DFT results

## Lu2Ge2O7 in P-1, Er_Lu center, 2i, frac. coords. 0.23 0.45 0.24, growth conditions minimizing the defect's E_form
r²SCAN with HSE06 band edges results
E_form (E_F at midgap): 0.21 eV

## SnPO3F in P21/c, S on F's site, in the growth that favours it most
r²SCAN+rVV10 with HSE06 band edges results
E_form (E_F at midgap): 0.84 eV

## Ca2CuZn2P3 in P63/mmc, Mg on Cu's site, in the growth that favours it most
r²SCAN with HSE06 band edges results
E_form (E_F at midgap): 1.62 eV

## Li8N2Se in I41md, Se vacancy, in the growth that favours it most
r²SCAN with HSE06 band edges results
remark: further charges may be stable
E_form (E_F at midgap): 0.47 eV

## LiCa7Ge3H3 in Pnma, As on Ge's site, site 4c at 0.39 0.25 0.42, in the growth that favours it most
r²SCAN with HSE06 band edges results
E_form (E_F at midgap): -0.16 eV

## CsKZrS3 in C2/c, H_i center, in the growth environment that most promotes this defect
r²SCAN+rVV10 with HSE06 band edges results
remark: further charges may be stable
E_form (E_F at midgap): 1.02 eV

## Cu2CdSnSe3S in Cm, N_S center, in the growth environment that most promotes this defect
r²SCAN with HSE06 band edges results
E_form (E_F at midgap): 2.90 eV

## wurtzite-stannite Cu2HgGeS4, Cu_Hg center, in the growth environment that most promotes this defect
r²SCAN with HSE06 band edges results
E_form (E_F at midgap): 0.32 eV